First-principles data

Task: estimate the HSE06 result for orthorhombic In3Al2P2As3 in Imm2, No. 44 (+1.5% shear strain between [100] and [001]).
Answer: calculated E_g (direct) 1.462 eV, strain-induced change in total energy 0.841 meV atom⁻¹ and stress in shear 0.718 GPa

Q: What does PET-OMat-S (machine-learned potential) give for rhombohedral In2Al2PSb3 in R3m, No. 160 (-3% biaxial strain in the (0001) plane, other dimensions held)?
A: The lowest zone-center optical phonon frequency (negative if imaginary) is 23.15 1/cm.